Simulation summary

Calculations on Sc₂Te₃ (space group R3̄m) with r²SCAN+D4 yield a shear modulus of 18 GPa and a modulus of elasticity of 45 GPa.

With r²SCAN, we obtain for VAl12 (space group P63/m) a magnetic moment of 0.18 μB/atom.

Calculations on Sn₂Hf₃O₈ (space group Pc) with r²SCAN yield a V/N of 14.0 Å³ per atom.

With r²SCAN, we obtain for an IrRhSb(201) slab (space group Pnma) a surface formation energy of 1.27 J m-2.

With r²SCAN, we obtain for the (-111) surface of Sr16Bi7PdPtSc7O48 (space group P-1) (remark: may be polar) a surface formation energy of 1.31 J m-2.

With r²SCAN+rVV10, we obtain for Cs3Pt2 (space group R-3) a shear modulus of 5 GPa and a modulus of elasticity of 13 GPa.

Calculations on HgInAlSiAs4 (space group I-4) with HSE06 yield a calculated VBM–CBM gap of 1.08 eV.

With r²SCAN, we obtain for La23RuO24(O2)12 (space group Pm) a formation energy of -3.02 eV atom⁻¹.

With HSE06, we obtain for BiGaB₂O₆ (space group R3̄c) a calculated smallest valence-to-conduction band separation at the same k-point of 5.40 eV and a calculated band gap including spin-orbit coupling of 4.38 eV.

Calculations on a BiLa₃O₃(203̄) slab (space group C2/m) with r²SCAN (remark: may be polar) yield a surface formation energy of 0.81 J m-2.

Calculations on Ti₉C₆Sb₂ (space group P3̄1m) with r²SCAN yield a V/N of 13.7 Å³ per atom.

With r²SCAN, we obtain for a Pt₂IrMo(112) slab (space group I4/mmm) a DFT-r2SCAN H₂O adsorption energy of -0.90 eV, a DFT-r2SCAN NH₃ adsorption energy of -1.30 eV and a H₂O adsorption energy minus NH₃ adsorption energy with the r2SCAN meta-GGA functional of 0.40 eV.